Calculations on a neutral Sb atom on N's site in H-covered GaN(0001)-2×2 with N adatoms (1.05 nm² cell) with rev-vdW-DF2//r2SCAN+rVV10 (remark: r2SCAN+rVV10 missed its lab check; includes a rearrangement of the surface) yield a L6-to-adatom-site segregation energy, negative if favourable of -5.56 eV, a total-energy difference E_2nd layer − E_6th layer of -6.17 eV and a ΔE_seg (L6 → L4), <0 favourable of -0.51 eV.